First-principles data

[r2SCAN] Ca2Cu3Si [P63/mmc]: number of electrons in occupied 3d states per Cu atom = 9.8, occupied Cu 3d band center relative to the Fermi level = -3.18 eV, number of electrons in occupied 3p states per Si atom = 3.9, occupied Si 3p band center relative to the Fermi level = -2.86 eV
[r2SCAN] NPdRuSr2 [P4/mmm] (remark: elastically unstable): C11 = 112 GPa, C12 = 20.8 GPa, C13 = 42.4 GPa, C33 = 339 GPa, C44 = 23.0 GPa, C66 = -4.6 GPa
[r2SCAN+U] CaNiO6SrW [Pc]: ⟨μ_spin(Ni)⟩ including induced moments = 2 μB
[r2SCAN] Mg8RuSn2 [Immm]: N(E_F) with SOC = 0.26 per eV per atom
[HSE06] C16H8Br2F4N2 [P-1]: calculated min. direct gap = 4.18 eV, calculated electronic band gap E_g with SOC included = 4.09 eV
[r2SCAN+U] F8MnY2 [C2/m]: calculated bandgap = 5.98 eV
[r2SCAN] B2CdFKO6Zn2 [P-31c]: zinc electric field gradient (V_zz) = 8.65 ×10²¹ V/m², EFG asymmetry (Zn) = 0.00, modulus of the zinc nuclear quadrupole coupling e²Qq/h = 25.5 MHz, Zn NQR frequency ν_NQR (highest line) = 7.66 MHz, boron electric field gradient (V_zz) = 2.61 ×10²¹ V/m², EFG asymmetry (B) = 0.00
[r2SCAN] CaRh3Sn6 [Cmcm]: Ca 3d partial density of states at the Fermi level per eV per Ca atom = 0.20, Rh 4d partial density of states at the Fermi level per eV per Rh atom = 0.34, Sn 5s partial density of states at the Fermi level per eV per Sn atom = 0.058, Sn 5p partial density of states at the Fermi level per eV per Sn atom = 0.26
[r2SCAN] ScHf2CuAu2Zn3 [Amm2]: calculated electronic band gap E_g with SOC included = 0.00 eV
[r2SCAN] LaNiRhGe2 [I-4m2]: mean atomic volume = 18.2 Å3/atom
[r2SCAN] Hf5ScZn6 [Immm]: perceptual lightness L* = 79, a* coordinate in CIELAB color space = -1, b* value = 1, chroma in the CIE L*a*b* colour space = 2
[r2SCAN] Ca2OSc2Sn2 [I4/mmm]: perceptual lightness L* = 70, a* coordinate in CIELAB color space = 0.00, b* value = -2, chroma in the CIE L*a*b* colour space = 2
[r2SCAN+rVV10] ordered Sr1.5Ca0.5N [C2/m]: number of electrons in occupied 2p states per N atom = 4.9, occupied N 2p band center relative to the Fermi level = -1.88 eV
[r2SCAN] CuPd2Pt8 [C2/m]: absorption cross section per unit volume of a small sphere in water from 400 to 700 nm = 12 μm²/μm³, absorption cross section per unit volume of a small sphere in water from 700 to 1350 nm = 2.1 μm²/μm³
[r2SCAN+U] RbU3O9 [Cmmm]: electron band mass = 28.00 m_e
[HSE06] F8K3Ti [Cmcm]: calculated min. direct gap = 4.38 eV
[r2SCAN] BiLiMg2Na2O6 [C2/m]: average Bader volume per Na atom = 7.4 Å3, average Bader volume per Li atom = 3.6 Å3, average Bader volume per Bi atom = 12.4 Å3, average Bader volume per Mg atom = 4.7 Å3, average Bader volume per O atom = 15.4 Å3
[r2SCAN] AuS2Sc [R3m]: mean atomic volume = 20.6 Å3/atom
[r2SCAN] Cl2F4K2Ru [C2/m]: Bader partial charge averaged over K sites = 0.90 e, Bader partial charge averaged over Ru sites = 1.97 e, Bader partial charge averaged over Cl sites = -0.56 e, Bader partial charge averaged over F sites = -0.66 e
[r2SCAN] NiAu2GaO4 [P-3m1]: Néel point = 71 K, mean-field transition temperature T_MF = 127 K, bandwidth of spin-wave excitations = 138 meV, maximum spin-wave velocity = 29 km/s
[r2SCAN] CoCuTi4 [P4/mmm]: ρλ figure of merit along the worst transport axis = 36.0 ×10⁻¹⁶ Ω m², spin polarisation of the current = 8 %
[r2SCAN+U] GaO6V2 [P42nm]: mass density = 5.05 g/cc
[r2SCAN+U] MnO3Zn [Pnma]: average Bader volume per Zn atom = 10.5 Å3, average Bader volume per Mn atom = 6.8 Å3, average Bader volume per O atom = 12.8 Å3
[r2SCAN+rVV10] BaCeP2 [R-3m]: ΔE_f = -1.45 eV atom⁻¹
[r2SCAN] hexagonal KLiO4S: n-type DOS effective mass = 0.61 m_e, effective conduction band density of states (300 K) = 1.2e+19 cm⁻³, energy difference between the first and second conduction bands = 1.40 eV, hole mass = 5.8 m_e, hole DOS effective mass = 9.5 m_e, effective density of states for holes at T = 300 K = 7.3e+20 cm⁻³
[r2SCAN] BaLi3MnN3 [R-3]: electron eff. mass (ab plane) = 2.6 m_e, effective mass of electrons along the crystallographic c axis = 11 m_e
[r2SCAN] Li3PuSb2 [P-3m1]: occupied Sb 5p band center relative to the Fermi level = -2.29 eV
[r2SCAN+rVV10] C36H28N2NiO2 [P-1]: average Bader volume per N atom = 12.3 Å3, average Bader volume per H atom = 6.8 Å3, average Bader volume per Ni atom = 12.9 Å3, average Bader volume per C atom = 10.6 Å3, average Bader volume per O atom = 13.5 Å3
[r2SCAN] Cu2Ga4NiSr [R-3m]: ρλ figure of merit along the worst transport axis = 83.9 ×10⁻¹⁶ Ω m²
[r2SCAN] CoPtV2 [P4/mmm]: perceptual lightness L* = 83, a* coordinate in CIELAB color space = -1, b* value = 1, chroma in the CIE L*a*b* colour space = 1
[r2SCAN+U+rVV10] CdCl8Co2K [P-1]: number of electrons in occupied 3p states per Cl atom = 5.6, mean energy of the filled chlorine 3p states measured from the valence band edge = -1.88 eV
[r2SCAN] CrMnNi14 [P4/mmm]: magnetic moment = 1.01 Bohr magnetons per atom